Computed values

Formula  Symmetry  Functional  Result
Ta3FeB7  Cmcm  r²SCAN  ε2 at 0.5 eV excluding the intraband (Drude) term 83; ε2 at 0.75 eV excluding the intraband (Drude) term 70; ε2 at 1 eV excluding the intraband (Drude) term 61; ε2 at 1.25 eV excluding the intraband (Drude) term 47; ε2 at 1.5 eV excluding the intraband (Drude) term 38; ε2 at 2 eV excluding the intraband (Drude) term 26
LaSc2ZrO  P4/mmm  r²SCAN  ε2 at 3 eV excluding the intraband (Drude) term 10; ε2 at 5 eV excluding the intraband (Drude) term 7.8